When Th2S3-type Ti2O3 (Pnma) is calculated with HSEsol, the total magnetic moment per atom is 0.00 μ_B/atom.

When BaSn3O7 (P-62c) is calculated with HSE06, the total magnetic moment per atom is 0.00 μ_B/atom.

We ran r²SCAN on monoclinic KAuHg (C2/m) and found that its total magnetic moment per atom is 0.00 μ_B/atom.

When tetragonal ZnIn2SnP4 (I-42m) is calculated with HSEsol, the total magnetic moment per atom is 0.00 μ_B/atom.

When rhombohedral ZnZrF6 (R-3) is calculated with r²SCAN, the total magnetic moment per atom is 0.00 μ_B/atom.

We ran r²SCAN on Zr3InN (Cmcm) and found that its total magnetic moment per atom is 0.00 μ_B/atom.

We ran revTPSS on orthorhombic Pd6Al5 (Immm) and found that its total magnetic moment per atom is 0.00 μ_B/atom.

When Nd8MnCr7O24 (P-1) is calculated with r²SCAN+U (remark: 4f moments left out), the total magnetic moment per atom is 0.03 μ_B/atom.

We ran r²SCAN on SrNiAl4 (Pmma) and found that its total magnetic moment per atom is 0.00 μ_B/atom.

When tetragonal Ga2Te5 (I4/m) is calculated with HSEsol, the total magnetic moment per atom is 0.00 μ_B/atom.

We ran HSE06 on Ni8CoRh15O32 (P-1) (remark: the magnetic order is undecided) and found that its total magnetic moment per atom is 0.00 μ_B/atom.

We ran HSE06 on CuGaSiSe4 (I-4) and found that its total magnetic moment per atom is 0.00 μ_B/atom.

We ran HSE06+D3 on PdSe2O5 (C2/c) and found that its total magnetic moment per atom is 0.00 μ_B/atom.

When monoclinic ordered W0.6875Mo0.3125 (Pm) is calculated with r²SCAN, the total magnetic moment per atom is 0.00 μ_B/atom.

We ran r²SCAN on monoclinic Sr3Al2As4 (C2/c) and found that its total magnetic moment per atom is 0.00 μ_B/atom.

When cubic Sr16Ge15VO48 (Fm-3m) is calculated with r²SCANh (remark: the magnetic order is undecided), the total magnetic moment per atom is 0.01 μ_B/atom.

We ran r²SCAN on tetragonal ThAlGe (I4_1md) and found that its total magnetic moment per atom is 0.00 μ_B/atom.

We ran r²SCAN on MoAl15C8 (P3m1) and found that its total magnetic moment per atom is 0.00 μ_B/atom.

When rhombohedral Bi8Te3 (R-3m) is calculated with r²SCAN, the total magnetic moment per atom is 0.00 μ_B/atom.

We ran r²SCAN+rVV10 on tetragonal CuHg2InSe4 (I-42m) and found that its total magnetic moment per atom is 0.00 μ_B/atom.

We ran r²SCAN on orthorhombic Ac2Ru (Pnma) and found that its total magnetic moment per atom is 0.00 μ_B/atom.

When tetragonal Zr6ZnGa (P4/mmm) is calculated with r²SCAN, the total magnetic moment per atom is 0.00 μ_B/atom.

When wolframite-type ScTaO4 (P2/c) is calculated with PBE0, the total magnetic moment per atom is 0.00 μ_B/atom.

We ran r²SCAN+rVV10 on trigonal K6OTe2 (P-3m1) and found that its total magnetic moment per atom is 0.00 μ_B/atom.